We ran r2SCAN on Hg substituting for Al in Heusler TiCo2Al [Fm-3m] (1 in 8) and found that its ΔE_sub is 2.82 eV.